{"compound": "cubic Si3N4", "system": "-1.6% equibiaxial strain in (001)", "method": "PET-OMat-S (machine-learned potential)", "elastic strain energy [meV/atom]": 8.119, "average in-plane stress (tensile positive) [GPa]": -9.900}
{"compound": "ZrTi2MoN4", "space_group": "R3m", "system": "+1.2% equibiaxial strain in (10-10)", "method": "PET-MAD-S 1.6 (machine-learned potential)", "elastic strain energy [meV/atom]": 3.548, "average in-plane stress (tensile positive) [GPa]": 4.416}
{"compound": "ordered In0.5Ga0.5Se0.75Te0.25", "space_group": "Fmm2", "system": "under +3.6% shear between [010] and [001]", "method": "vdW-DF-C09", "elastic strain energy [meV/atom]": 1.395, "τ [GPa]": 0.533}
{"compound": "h-ScN", "space_group": "P63/mmc", "system": "-3% uniaxial strain along [0001], other dimensions held", "method": "PBEsol0", "remark": "doubtful: it includes the strain energy of another functional's geometry", "elastic strain energy [meV/atom]": 13.26}
{"compound": "GaPO4", "space_group": "I-4", "system": "ε = +3.6% along [110], all other strain components zero", "method": "MACE-MPA-0 (machine-learned potential)", "elastic strain energy [meV/atom]": 2.739, "uniaxial tensile stress (negative in compression) [GPa]": 1.543}
{"compound": "C", "system": "atomically thin sheet, uniaxial strain of +2% in the sheet plane, transverse to the shortest primitive vector, no Poisson relaxation", "method": "DFT-PBEsol", "elastic strain energy [meV/atom]": 10.03, "uniaxial stress as force per unit width (positive for tension) [N/m]": 6.849}
{"compound": "perovskite GdScO3", "system": "+2% equibiaxial strain in (001)", "method": "MACE-MPA-0+D3(BJ) (machine-learned potential)", "elastic strain energy [meV/atom]": 8.662, "average in-plane stress (tensile positive) [GPa]": 5.408}
{"compound": "Hf2ZrGeO8", "space_group": "P2/m", "system": "-0.5% equibiaxial strain in (001)", "method": "MACE-MPA-0 (machine-learned potential)", "elastic strain energy [meV/atom]": 0.509, "average in-plane stress (tensile positive) [GPa]": -1.348}
{"compound": "Zn3SSeTe", "space_group": "Cm", "system": "-2.4% uniaxial strain parallel to [010]", "method": "DFT-PBE", "elastic strain energy [meV/atom]": 3.622, "uniaxial tensile stress (negative in compression) [GPa]": -1.879}
{"compound": "WSeTe", "system": "atomically thin sheet, both in-plane lattice constants changed by -2.4%", "method": "DFT-PBEsol", "elastic strain energy [meV/atom]": 16.40, "mean normal membrane stress (tension positive) [N/m]": -3.496}
{"compound": "ordered Ba0.5Sr0.5HfO3", "space_group": "P4/mmm", "system": "+2% equibiaxial strain in (100)", "method": "PET-OMat-S (machine-learned potential)", "elastic strain energy [meV/atom]": 12.21, "average in-plane stress (tensile positive) [GPa]": 6.446}
{"compound": "Mg2Pt", "space_group": "P6222", "system": "ε_biax = +2% in the (10-10) plane, all other strains zero", "method": "PET-OMat-S (machine-learned potential)", "elastic strain energy [meV/atom]": 7.924, "average in-plane stress (tensile positive) [GPa]": 3.176}
{"compound": "Pt3Ni5Si4", "space_group": "P3m1", "system": "+0.75% equibiaxial strain in (10-10)", "method": "PET-OMat-S (machine-learned potential)", "elastic strain energy [meV/atom]": 0.891, "average in-plane stress (tensile positive) [GPa]": 1.457}
{"compound": "ordered Ba0.5Sr0.5Si2", "space_group": "P2/m", "system": "-0.75% equibiaxial strain in (010)", "method": "PET-MAD-S 1.6 (machine-learned potential)", "elastic strain energy [meV/atom]": 0.769, "average in-plane stress (tensile positive) [GPa]": -0.691}
{"compound": "In3N2P", "space_group": "Cm", "system": "under +1.8% shear between [001] and [010]", "method": "MACE-MPA-0 (machine-learned potential)", "elastic strain energy [meV/atom]": 0.532, "τ [GPa]": 0.501}
{"compound": "CaMgZn4As4", "space_group": "P2/m", "system": "ε_biax = -3.6% in the (001) plane, all other strains zero", "method": "DFT-PBEsol", "elastic strain energy [meV/atom]": 26.73, "average in-plane stress (tensile positive) [GPa]": -6.609}
{"compound": "ordered AuBr0.5I0.5", "space_group": "Amm2", "system": "+1% equibiaxial strain in (010)", "method": "PBE+D3", "remark": "doubtful: it includes the strain energy of another functional's geometry", "elastic strain energy [meV/atom]": 1.766}
{"compound": "MgZn2O3", "space_group": "P3m1", "system": "+1.5% equibiaxial strain in (0001)", "method": "PET-OMat-S (machine-learned potential)", "elastic strain energy [meV/atom]": 3.484, "average in-plane stress (tensile positive) [GPa]": 2.932}
{"compound": "polar orthorhombic HfO2", "space_group": "Pca21", "system": "+1.6% uniaxial strain parallel to [100]", "method": "PET-OMat-S (machine-learned potential)", "elastic strain energy [meV/atom]": 2.486, "uniaxial tensile stress (negative in compression) [GPa]": 4.274}
{"compound": "SiO2", "space_group": "Pna21", "system": "ε = +3% along [001], all other strain components zero", "method": "MACE-MPA-0 (machine-learned potential)", "elastic strain energy [meV/atom]": 2.946, "uniaxial tensile stress (negative in compression) [GPa]": 2.001}
{"compound": "Fe7Co", "space_group": "Im-3m", "system": "+2.4% biaxial strain in the (001) plane", "method": "PET-OMat-S (machine-learned potential)", "elastic strain energy [meV/atom]": 10.06, "average in-plane stress (tensile positive) [GPa]": 5.692}
{"compound": "MoSeTe", "system": "atomically thin sheet, +1.2% in-plane uniaxial strain perpendicular to the shortest lattice vector", "method": "Stillinger-Weber (force field)", "elastic strain energy [meV/atom]": 1.374, "uniaxial stress as force per unit width (positive for tension) [N/m]": 1.070}
{"compound": "GeSi2N4", "space_group": "P21/m", "system": "-3.6% equibiaxial strain in (001)", "method": "PET-MAD-S 1.6 (machine-learned potential)", "elastic strain energy [meV/atom]": 39.82, "average in-plane stress (tensile positive) [GPa]": -16.91}
{"compound": "ordered Ge0.5Si0.5O2", "space_group": "Cmmm", "system": "+1.2% uniaxial strain parallel to [100]", "method": "DFT-PBEsol", "elastic strain energy [meV/atom]": 1.806, "uniaxial tensile stress (negative in compression) [GPa]": 5.529}